Within MACE-MPA-0 (machine-learned potential), HfGeSi2N4O2 (P1) is found to have a volume of 14.1 Å³/atom.
monoclinic In4B2P5As (No. 6) was studied in DFT (PBE), where its volume equals 21.1 Å³/atom.
Within CHGNet 0.3.0 (machine-learned potential), trigonal LiAuSn2 (No. 164) (uniaxial strain ε = -1.5% along [0001]) is found to have a volume of 23.6 Å³/atom.
tetragonal Pb2NbSnO6 (No. 123) (2.5 GPa) was studied in DFT (PBE), where its volume equals 13.9 Å³/atom.